DFT results

HSE06 + transition-state theory with a kT/h prefactor predicts that an O vacancy near the interface of amorphous ZrO2 on amorphous Al2O3 (5.4 Å into the amorphous ZrO2 from interface 1, total charge +2, reaction: H in the O vacancy + H on a nearby anion → the vacancy + H2) (remark: one path at one site in one model; not checked against measurements) has a log10 kf (kf in s⁻¹, ZPE-corrected) at 125 °C of 7.9, a log10 kf (kf in s⁻¹, ZPE-corrected) at 400 °C of 10.2, a zero-point-corrected log10 of the reverse reaction rate in s⁻¹ at 125 °C of 7.1 and a zero-point-corrected log10 of the reverse reaction rate in s⁻¹ at 400 °C of 9.7.

LAK on r²SCAN geometries gives a Zn atom (bonded to 4 O; 3.50 Å from the defect) at an O vacancy holding one H (charge -1; as H on metal; the missing O was bonded to 4 Zn; nearest metals Zn at 1.7 Å, Zn at 1.8 Å, Zn at 1.9 Å, Zn at 2.1 Å and Zn at 3.2 Å) in amorphous ternary oxide containing indium and zinc in a mole ratio of 1 to 5 (remark: such values missed their lab check; a learned potential made the glass; it may ionize in a larger cell; metals trap two of the electrons, and in HSE06 such forms are almost never as stable as charge +1; the sign means little, as η is near 1) a C_Q(⁶⁷Zn) of 12.9 MHz.

PBEsol ΔSCF on r²SCAN+rVV10 geometries gives a C atom (in C4F2; bonded to F and 2 C, and to Ta of the surface) of reacted hexafluorobutadiene (split into 4 × F (on Ta) and C4F2 (on Ta)) on clean Ta(110) (adsorbed at a surface density of 0.81 × 10¹⁴ per cm²) (remark: not checked against measurements; other products may be lower) a core-level C 1s binding-energy shift (relative to C bonded to 2 C and F in gaseous C4F6, after adding the adsorbate-free surface's work function) of -3.13 eV.

r2SCAN predicts that an extra Ir atom in organosilicate glass (SiCOH) with CH2 as a quarter of its bridges (charge 0, mean over cells) (remark: not checked against measurements; the glass is a bond-switching model; a saddle is unconfirmed; a lower path may be missing) has an effective migration barrier over 10 Å, measured from the lowest site of 3.31 eV.

harmonic transition-state theory on optB88-vdW//rev-vdW-DF2 predicts that the reaction Rh(C2H4)2(acac)* → Rh(C2H4)(acac)* + C2H4* on Rh(100) (acac: acetylacetonate) (remark: the same calculation in rev-vdW-DF2 missed its lab check on barriers; DFT didn't follow the whole path) has a base-10 logarithm of the forward reaction rate constant in s⁻¹ at 200 °C of 12.0, a base-10 logarithm of the forward reaction rate constant in s⁻¹ at 300 °C of 12.2, a base-10 logarithm of the forward reaction rate constant in s⁻¹ at 400 °C of 12.4, a log₁₀(k_−1/s⁻¹), reverse step, per site with θ = 1 for each reacting adsorbate, T = 300 °C of 2.6 and a reactive sticking coefficient at 300 °C (log10) of 0.0.

r²SCAN+rVV10 on rev-vdW-DF2 geometries gives an ordered monolayer of the phosphonic acid C4H11O3P (R-PO(OH)2 → RPO3H* + ½ H2, R = butyl) on clean Pd(111) (surface density 5.09 molecules per nm², 1 in each cell) (remark: this kind of calculation missed its lab check; r2SCAN+rVV10's magnetism here may be an artefact; such changes were mostly too negative) a work function difference (coated minus uncoated) of -1.57 eV.

PBEsol ΔSCF on r²SCAN+rVV10 geometries gives a C atom (bonded to 3 H and C) of intact adsorbed HNEtMe on amorphous HfO2 with 6.7 OH per nm² (coverage 0.84 per nm²) (remark: its lab check passed, but had no case like this; one small patch, and a learned potential made the glass) a binding energy Eb of the carbon 1s level with respect to the vacuum level of the surface without adsorbates (calibrated to one measured line) of 289.66 eV.

LC-ωPBE-D3(BJ)/SMD//B3LYP-D4 gives the cleavage of the Si–Si bond in the Si cluster model Si(SiH3)2F-SiH3 by aqueous NH2O⁻ (microsolvated by 3 extra waters, 1 mol/L etchant, associative route) (remark: this method missed its lab check; no saddle was found, so a constrained structure stands in for it) a Gibbs free energy of the first transition state (Si-O bond formation) relative to the separated reactants at 25 °C of 30.7 kJ/mol.